[HSE06] bixbyite In2O3 [Ia-3], Ga on In's site next to Mg on In's site, charge 0, spin 1/2, on the In site with 6 O at a mean 2.18 Å and the In site with 6 O at a mean 2.19 Å, about C1 symmetry, nucleus: In with 6 O at 2.18 to 2.20 Å, 3.78 Å from the atom with the most spin (remark: a lower, rearranged state exists; the isotropic part lacks core polarization): A(¹¹⁵In) principal value (smallest in magnitude) = -26.0 MHz, intermediate-magnitude principal value of the ¹¹⁵In hyperfine tensor = -26.1 MHz, principal ¹¹⁵In hyperfine coupling constant of largest magnitude = -27.6 MHz
[a mean-field microkinetic model on optB88-vdW//rev-vdW-DF2 (worse than guessing on published processes)] Ir growth on Ir(100) by thermal ALD, half-cycle A: Ir(CH2CHCH2)3, half-cycle B: H2O, doses: 10 Pa for 2 s then 100 Pa for 10 s, with 5 s purges (remark: this model missed its lab check; the model has no sink for the precursor's carbon, so any that stays limits growth; no sign that the precursor is stable): ALD window upper limit (scan range 50–400 °C) = 400 °C
[PBEsol] silicon nitride [P31c], α-Si3N4 prototype, [10-10] tension, other five stress components relaxed: σ_true (tension, ε = 1%) = 3.35 GPa, σ_true (tension, ε = 2.5%) = 8.45 GPa, σ_true (tension, ε = 5%) = 17.0 GPa, σ_true (tension, ε = 7.5%) = 25.5 GPa, σ_true (tension, ε = 10%) = 33.7 GPa, σ_true (tension, ε = 12.5%) = 41.2 GPa
[r2SCAN on r2SCAN+rVV10 geometries] clean c-TaN(100) with a distorted structure, surface Ta atom (bonded to 5 N, and to O of the adsorbate; 0.4 Å below the adsorbate-free surface's top heavy atom) beside intact adsorbed OH, areal coverage of 0.65 per square nanometer (remark: the thin slab distorts; the surface is metastable, as it has a lower form): Q_Bader of Ta (ground state) = 2.15 e, Bader charge of Ta with the core hole (hole charge included) = 1.67 e
[r2SCAN with half a core hole] amorphous In-Ga-Zn oxide (In:Ga:Zn = 2:1:3), O atom (neighbours Ga at 1.91 Å (which has 5 O), Zn at 2.07 Å (4 O), Zn at 2.08 Å (5 O), In at 2.31 Å (6 O), In at 2.43 Å (6 O)), defect-free, quenched sample 6, rearranged to a lower form, 1 eV broadening, energy scale calibrated to ZnO's measured peak (remark: such values missed their lab check; a learned potential made the glass): X-ray absorption onset E_onset at the O K edge (0.25 Mb criterion) = 531.67 eV, centre of gravity of the oxygen K-edge X-ray absorption spectrum over 528–548 eV = 539.09 eV, E_peak (O K-edge XAS, peak 1 of 3) = 533.2 eV, energy position of oxygen K-edge XANES peak 2 of 3 = 538.0 eV, O K-edge XANES peak position (peak 3 of 3) = 540.9 eV
[r²SCAN] C-doped BAs (F-43m, 3.12% of As sites substituted, 1.1×10²¹ cm⁻³), periodic dopants in charge state q = 0, undoped lattice parameters from r2SCAN, w/o SOC (remark: not checked against measurements): Fermi velocity relative to that of the undoped band, corrected for supercell zone folding = 0.98, retained spectral weight (unfolded band, Fermi surface) = 97 %, fraction of the band's weight on carbon at the Fermi surface = 1.7 %, Fermi-surface band character from the original atom on the dopant site, before substitution = 1.7 %
[LAK on r2SCAN geometries] a-In–Ga–Zn–O with cation ratio In:Ga:Zn = 3:1:1, In atom (bonded to 6 O at 2.08 to 2.61 Å), defect-free, melt-quenched sample 7 (remark: such values missed their lab check, which had only other elements; a learned potential made the glass): ¹¹⁵In quadrupole coupling C_Q (eQV_zz/h) = 278 MHz
[HSE06] gallium phosphide, Cl atom occupying a P lattice site, neutral, Cl relaxed off-center (remark: rough, as an atom is too loosely held to be harmonic): minimum principal value of the onsite force-constant tensor Φii of the chlorine atom = 1.1 eV/Å², Cl self-force constant in the principal direction of intermediate stiffness = 4.6 eV/Å², largest eigenvalue of the on-site force-constant matrix of Cl = 7.8 eV/Å²
[ωB97X-D3(BJ)] transition state for the gas-phase silylation reaction RuOF4 + SiH2Cl2 → RuO(SiHCl2)F3 + HF, singlet PES: magnitude of the imaginary vibrational frequency = 1211 1/cm, d(Ru–H) of the additional bond between the reactants = 1.71 Å, Ru-H Mayer bond order (extra bond between the reactants) = 0.33, Hirshfeld charge of the first reactant fragment = -0.27 e
[r²SCAN] HZO [Pc], Si atom occupying a Hf lattice site complexed with an O vacancy, O position, neighbour shell 2 Hf + 1 Zr averaging 2.11 Å, spin moment 0 μB at q = +2, 1 μB at q = +1 (remark: one charge is never the lowest (negative U); such energies were too low in their lab check): E_abs for electron photoemission to the conduction band from q = +1 (vertical) = 2.26 eV
[rev-vdW-DF2//r2SCAN+rVV10] initially clean amorphous Al2O3 with 5.4 O atoms per nm² each replaced by 2 Br, reaction O(surface) + Br2(g) → 2 Br(surface) + 1/2 O2(g), surface unit cell of 1.11 nm² (remark: not checked against measurements; a rebuilt layer, which a real surface needn't reach; one patch of a glass that a learned potential made; the slab may be too thin): average reaction energy from zero to this coverage = 0.89 eV
[binary-encounter-Bethe (BEB) theory on G0W0 levels//ωB97X-D3(BJ)] gaseous InCl3(PMe3), name: trichloro(trimethylphosphine)indium (remark: not checked against measurements): electron-impact TICS at 100 eV = 26.1 Å², electron-impact TICS at 200 eV = 20.5 Å², electron-impact TICS at 500 eV = 12.0 Å², electron-impact TICS at 1000 eV = 7.24 Å²
[ωB97X-D3(BJ)] reactant complex (RC) for the ligand-exchange reaction TaF5 + SiCl(CH3)3 → TaClF4 + SiF(CH3)3 in the gas phase, spin multiplicity 1: Ta-F bond length (bond that breaks during the reaction) = 1.90 Å, Ta-F Mayer bond order (bond broken by the reaction) = 0.95, Si-Cl bond length (bond that breaks during the reaction) = 2.15 Å, Si-Cl Mayer bond order (bond broken by the reaction) = 0.83, d(Ta–Cl) for the bond formed by the reaction = 2.68 Å, bond order (Mayer) of the Ta–Cl bond formed on going from reactants to products = 0.37
[HSE06] monoclinic hafnia [P2_1/c], W atom occupying a Hf lattice site complexed with an O vacancy, charge 0, spin 1, on the O site with 4 Hf at a mean 2.20 Å, about C1 symmetry, nucleus: Hf with 7 O at 2.04 to 2.25 Å, 3.4 Å from the atom with the most spin: Voronoi spin population of the atom = 0.006 electrons, s-orbital spin population in the atom's PAW sphere = 0.001 electrons, d contribution to the site's PAW-sphere spin magnetisation = 0.005 electrons
[rev-vdW-DF2//r2SCAN+rVV10] amorphous GaF3, reaction Ga* + 3 F* + 2 PMe3(g) → Ga vacancy + GaF3(PMe3)2(g) at a top Ga atom (originally bonded to 5 F), 1.39 nm² cell (remark: not checked against measurements; one site of one small amorphous model): overall reaction energy per removed atom = 0.13 eV
[LDA] rock salt Zn0.67Mg0.33O with S on 2.08% of the anion sites, stress-free, Zn32Mg16O47S SQS supercell, one configuration (remark: the same calculation in r2SCAN+rVV10 missed its lab check): energy relative to the wurtzite-type (B4) structure = 73.2 meV per formula unit